First-principles data

rhombohedral ScLa3O6 [R-3]; HSE06; calculated band gap: 5.63 eV
trigonal Nb2ScN2H [P-3m1]; r2SCAN; volumetric mass density: 6.81 g/cm³; energy above the convex hull of competing phases: -6 meV/atom; cohesive energy (E_coh): 6.15 eV atom⁻¹; density of states at the Fermi level: 0.11 per eV per atom